Calculated properties

## monoclinic ScPuBr<sub>5</sub> in P2<sub>1</sub>/m, #11
r²SCAN+rVV10 results
mean Bader basin volume (Sc): 11.5 Å³
mean Bader basin volume (Pu): 21.8 Å³
mean Bader basin volume (Br): 32.6 Å³

## tetragonal Ag<sub>2</sub>MgSbSe<sub>4</sub> in I-4, #82
r²SCAN+rVV10 results
mean Bader basin volume (Ag): 23.8 Å³
mean Bader basin volume (Mg): 7.0 Å³
mean Bader basin volume (Sb): 26.3 Å³
mean Bader basin volume (Se): 35.1 Å³

## rhombohedral YNiO<sub>3</sub> in R-3c, #167
r²SCAN+U results
mean Bader basin volume (Y): 12.2 Å³
mean Bader basin volume (Ni): 7.1 Å³
mean Bader basin volume (O): 11.1 Å³

## monoclinic ordered Y<sub>3</sub>AsTe<sub>0.5</sub>Se<sub>1.5</sub> in C2/m, #12
r²SCAN+rVV10 results
mean Bader basin volume (Y): 16.1 Å³
mean Bader basin volume (As): 33.3 Å³
mean Bader basin volume (Te): 37.7 Å³
mean Bader basin volume (Se): 32.4 Å³